compound, space group, functional, result
NaYCS, C2/m, r2SCAN+rVV10, density 3.51 g/cm³; energy above competing phases 87 meV/atom; cohesive energy 5.24 eV/atom; states at Fermi level 0.25 per eV per atom
rubidium potassium phosphide RbKP3, No. 69, r2SCAN, density 2.36 g/cm³; energy above competing phases -1 meV/atom; cohesive energy 2.92 eV/atom